Calculated properties

| compound | symmetry | case | theory | computed E_g^dir [eV] |
|---|---|---|---|---|
| Tl2LiBiCl6 | P4/mmm, tetragonal | keeping the Cs2LiBiCl6 lattice | revPBE | 1.705 |
| Hf3ZrO8 | P-42m, tetragonal | - | DFT (PBE) | 4.453 |